Calculated properties

Crystal	Space group	Case	Method	Result
CuSi	#221	-	LDA	density of states N(E) averaged over approximately EF ± 0.2 eV 0.391 states/eV per atom; ⟨vF⟩ 12.02 10⁵ m/s
Cs2Cu2Cl2IBr	#38	-	DD-RSH-CAM	computed energy band gap 5.2 eV
Ba10CaLa	I4/mmm	+1% biaxial strain in the (100) plane	MACE-MPA-0 (machine-learned potential)	elastic strain energy 0.871 meV atom⁻¹; mean in-plane normal stress in the tension-positive convention 0.239 GPa
SnSc4Te7	P-3m1	-	OFR2	electron effective mass 0.75 m_e
CdCN2	#166	+3.6% [11-20]/[1-100] shear strain	r2SCAN	elastic strain energy 1.602 meV atom⁻¹; shearing stress (τ) 1.079 GPa
KRbH2F4	I422	-	OFR2	cell volume per atom 14 Å3/atom
Mg2La3Ag	#123	-	r2SCAN	intrinsic resistivity at 300 K 73 uOhm cm
AlIn3S4	Pm-3m	-	LDA	wavenumber of the lowest-lying optical phonon at the Brillouin zone centre (negative if imaginary) -95.36 1/cm
ordered BaSn0.5Ge0.5	#38	-	r2SCAN	longest Ge–neighbour distance in the first coordination sphere 2.824 Å
Ba4PtP	#10	under biaxial strain of -0.5% in the (010) plane	MACE-MPA-0 (machine-learned potential)	cell volume per atom 49 Å3/atom
Ga7PSb6	I-4m2	-	M06-2X	computed energy band gap 3.0 eV
BaSrGe	#216	-	vdW-DF2	polycrystalline P-wave velocity 3.102 km s⁻¹; transverse acoustic velocity vT in polycrystalline form 1.699 km s⁻¹; Debye temperature derived from elastic moduli 160.8 K